First-principles data

## Ge₂Hf₂MoTa (Pmc2₁)
PBEsol results
atomic volume: 17 Å³ per atom

## Co₂GeLaSb (P4/nmm)
PET-OMat-S (machine-learned potential) results
atomic volume: 19 Å³ per atom

## Al₄GeSnTe₂ (I4̄), uniaxial strain ∥ [110]: +1.2%
HSE06 results
theoretical min. direct gap: 1.462 eV
hole eff. mass (directional harmonic avg.): 0.228 m₀
strain energy per atom: 0.998 meV/atom
σ (uniaxial, tension positive): 0.922 GPa

## C₄F₆ (R3̄m), pressurized to 3 GPa
LDA results
remark: doubtful
average electron effective mass: 3.04 m₀